{"compound": "IrSn2", "space_group": "Fm-3m, No. 225", "system": "Pd(Ir), 1/8 substitution", "method": "r²SCAN", "unit cell dimension a [Å]": 6.375, "mean dopant-site bond length (CN = 8) [Å]": 2.793, "atomic volume change ΔΩ/Ω0 [%]": 0.643}